First-principles data

gaseous TaCl4(StBu), name: (tert-butanethiolato)tetrachlorotantalum by r²SCAN-D4//ωB97X-D3(BJ) (remark: not checked against measurements) -> vertical ionization energy 9.37 eV, adiabatic ionization energy 8.34 eV, vertical electron affinity 2.10 eV, adiabatic electron affinity 2.35 eV, anion vertical detachment energy 2.56 eV
gaseous Te(tBu)F, name: (tert-butyl)fluorotellurium by PBE0-D3(BJ)//ωB97X-D3(BJ) (remark: not checked against measurements) -> vertical ionization energy 8.07 eV, adiabatic ionization energy 7.98 eV, vertical electron affinity 0.30 eV, adiabatic electron affinity 1.04 eV, anion vertical detachment energy 1.96 eV
gaseous Te(iPr)F, name: fluoro(isopropyl)tellurium by ωB97M-V//ωB97X-D3(BJ) (remark: not checked against measurements) -> vertical ionization energy 8.28 eV, adiabatic ionization energy 8.20 eV, vertical electron affinity 0.19 eV, adiabatic electron affinity 0.99 eV, anion vertical detachment energy 1.89 eV
gaseous ZrMeF3, name: trifluoro(methyl)zirconium by PBE0-D3(BJ)//ωB97X-D3(BJ) (remark: not checked against measurements) -> vertical ionization energy 10.64 eV, adiabatic ionization energy 9.67 eV, adiabatic electron affinity 0.34 eV, anion vertical detachment energy 1.43 eV
gaseous GaHMeCl, name: chlorohydrido(methyl)gallium by PBE0-D3(BJ)//ωB97X-D3(BJ) -> vertical ionization energy 10.23 eV
gaseous SiHBr2, name: dibromosilyl radical by PBE0-D3(BJ)//ωB97X-D3(BJ) (remark: not checked against measurements) -> vertical ionization energy 8.70 eV, vertical electron affinity 1.57 eV, adiabatic electron affinity 2.44 eV, anion vertical detachment energy 3.10 eV
gaseous CNMe, name: methyl isocyanide by B2GP-PLYP-D3(BJ)//ωB97X-D3(BJ) -> vertical ionization energy 11.34 eV, adiabatic ionization energy 11.27 eV
gaseous Mo(NtBu)2(NH2), name: amidobis(tert-butylimido)molybdenum by B2GP-PLYP-D3(BJ)//ωB97X-D3(BJ) (remark: not checked against measurements) -> vertical ionization energy 6.76 eV, adiabatic ionization energy 6.25 eV, vertical electron affinity 0.82 eV, adiabatic electron affinity 1.05 eV
gaseous allyl, name: allyl radical by PBE0-D3(BJ)//ωB97X-D3(BJ) (remark: not checked against measurements) -> vertical ionization energy 8.17 eV, vertical electron affinity 0.26 eV, anion vertical detachment energy 0.39 eV
gaseous Zn(MeCp), name: (methylcyclopentadienyl)zinc by r²SCAN-D4//ωB97X-D3(BJ) (remark: not checked against measurements) -> vertical ionization energy 7.95 eV, adiabatic ionization energy 7.59 eV, vertical electron affinity 1.18 eV, adiabatic electron affinity (the anion is rearranged) 1.72 eV, anion vertical detachment energy (the anion is rearranged) 2.51 eV
gaseous TaF4(NH2), name: amidotetrafluorotantalum by ωB97M-V//ωB97X-D3(BJ) (remark: not checked against measurements) -> vertical ionization energy 11.34 eV, adiabatic ionization energy 10.02 eV, vertical electron affinity 0.29 eV, adiabatic electron affinity 0.81 eV, anion vertical detachment energy 1.48 eV
gaseous TaCl3(NEtMe), name: trichloro(ethylmethylamido)tantalum by PBE0-D3(BJ)//ωB97X-D3(BJ) (remark: not checked against measurements) -> vertical ionization energy 6.85 eV, adiabatic ionization energy 6.33 eV, vertical electron affinity 0.59 eV
gaseous In(dmp), name: (3-dimethylaminopropyl)indium by ωB97M-V//ωB97X-D3(BJ) (remark: not checked against measurements) -> vertical ionization energy 6.52 eV, adiabatic ionization energy 6.34 eV
gaseous Hf(NMe2)3(OEt), name: tris(dimethylamido)(ethoxo)hafnium by PBE0-D3(BJ)//ωB97X-D3(BJ) (remark: not checked against measurements) -> vertical ionization energy 7.30 eV, adiabatic ionization energy 6.78 eV
gaseous MoCp(allyl)(CO)2, name: (allyl)dicarbonyl(cyclopentadienyl)molybdenum by r²SCAN-D4//ωB97X-D3(BJ) (remark: not checked against measurements) -> vertical ionization energy 7.12 eV, adiabatic ionization energy 6.87 eV, adiabatic electron affinity (the anion is rearranged) 0.42 eV, anion vertical detachment energy (the anion is rearranged) 2.37 eV
gaseous (CF3)2CO, name: hexafluoroacetone by ωB97M-V//ωB97X-D3(BJ) -> vertical ionization energy 11.88 eV, adiabatic ionization energy 11.22 eV, adiabatic electron affinity 1.42 eV
gaseous Cl2O, name: dichlorine monoxide by ωB97M-V//ωB97X-D3(BJ) (remark: not checked against measurements) -> vertical ionization energy 10.87 eV, vertical electron affinity 0.95 eV, adiabatic electron affinity (the anion is much stretched) 2.50 eV
gaseous RuI3, name: ruthenium triiodide by CCSD(T)//ωB97X-D3(BJ) (remark: not checked against measurements) -> vertical ionization energy 8.35 eV, adiabatic electron affinity 3.75 eV
gaseous AlCl2(dmae), name: dichloro(2-dimethylaminoethoxo)aluminium by B2GP-PLYP-D3(BJ)//ωB97X-D3(BJ) (remark: not checked against measurements) -> vertical ionization energy 10.08 eV, adiabatic ionization energy 9.40 eV
gaseous [AlBr3]2, name: aluminium tribromide dimer by r²SCAN-D4//ωB97X-D3(BJ) (remark: this method's mean absolute error is over its lab check's limit) -> vertical ionization energy 9.63 eV
gaseous ScCl3(SMe2), name: trichloro(dimethyl sulfide)scandium by PBE0-D3(BJ)//ωB97X-D3(BJ) (remark: not checked against measurements) -> vertical ionization energy 10.27 eV, adiabatic ionization energy 9.34 eV, vertical electron affinity 0.28 eV, adiabatic electron affinity 0.84 eV, anion vertical detachment energy 1.40 eV
gaseous SiCl3(NH2), name: aminotrichlorosilane by r²SCAN-D4//ωB97X-D3(BJ) (remark: not checked against measurements) -> vertical ionization energy 10.17 eV, adiabatic ionization energy 9.73 eV, adiabatic electron affinity 0.52 eV, anion vertical detachment energy 2.65 eV
gaseous Mo(allyl), name: (allyl)molybdenum by B2GP-PLYP-D3(BJ)//ωB97X-D3(BJ) (remark: not checked against measurements) -> vertical ionization energy 6.62 eV, adiabatic ionization energy 6.08 eV, vertical electron affinity 0.50 eV
gaseous GeMeCl2, name: dichloro(methyl)germanium by B2GP-PLYP-D3(BJ)//ωB97X-D3(BJ) (remark: not checked against measurements) -> vertical ionization energy 8.74 eV, adiabatic ionization energy 7.63 eV, vertical electron affinity 1.96 eV, adiabatic electron affinity 2.84 eV, anion vertical detachment energy 3.45 eV
gaseous Bi(NH2)2, name: diamidobismuth by r²SCAN-D4//ωB97X-D3(BJ) (remark: not checked against measurements) -> vertical ionization energy 6.89 eV, adiabatic ionization energy 6.57 eV, vertical electron affinity 0.48 eV, adiabatic electron affinity 1.01 eV, anion vertical detachment energy 1.15 eV
gaseous Cu(NH2), name: amidocopper by r²SCAN-D4//ωB97X-D3(BJ) (remark: not checked against measurements) -> vertical ionization energy 8.35 eV, adiabatic ionization energy 7.92 eV, vertical electron affinity 0.84 eV, adiabatic electron affinity 0.85 eV, anion vertical detachment energy 0.92 eV
gaseous ScCl3(PH3), name: trichloro(phosphine)scandium by PBE0-D3(BJ)//ωB97X-D3(BJ) (remark: not checked against measurements) -> vertical ionization energy 10.54 eV, adiabatic ionization energy 9.76 eV, vertical electron affinity 0.49 eV, adiabatic electron affinity 1.13 eV, anion vertical detachment energy 1.65 eV
gaseous GaEtCl, name: chloro(ethyl)gallium by r²SCAN-D4//ωB97X-D3(BJ) (remark: not checked against measurements) -> vertical ionization energy 7.88 eV, adiabatic ionization energy 6.96 eV, vertical electron affinity 1.21 eV, adiabatic electron affinity 1.72 eV, anion vertical detachment energy 2.04 eV
gaseous In(OSiH3), name: (siloxo)indium by PBE0-D3(BJ)//ωB97X-D3(BJ) (remark: not checked against measurements) -> vertical ionization energy 9.56 eV, adiabatic ionization energy 9.13 eV, vertical electron affinity 0.29 eV, adiabatic electron affinity 0.41 eV, anion vertical detachment energy 0.55 eV
gaseous SiH2(SMe2), name: (dimethyl sulfide)dihydridosilicon by CCSD(T)//ωB97X-D3(BJ) (remark: not checked against measurements) -> vertical ionization energy 7.64 eV, adiabatic ionization energy 7.00 eV, adiabatic electron affinity (the anion is in loosely held pieces) 0.27 eV, anion vertical detachment energy (the anion is in loosely held pieces) 1.35 eV
gaseous Rh(NH2)(OAc)2, name: bis(acetato)(amido)rhodium by PBE0-D3(BJ)//ωB97X-D3(BJ) (remark: not checked against measurements) -> vertical ionization energy 8.21 eV, adiabatic ionization energy 7.68 eV, vertical electron affinity 0.95 eV, adiabatic electron affinity (the anion is rearranged) 2.11 eV, anion vertical detachment energy (the anion is rearranged) 3.12 eV
gaseous P(NMe2)2, name: bis(dimethylamido)phosphorus by ωB97M-V//ωB97X-D3(BJ) (remark: not checked against measurements) -> vertical ionization energy 6.04 eV, adiabatic ionization energy 5.43 eV, adiabatic electron affinity 0.61 eV, anion vertical detachment energy 1.06 eV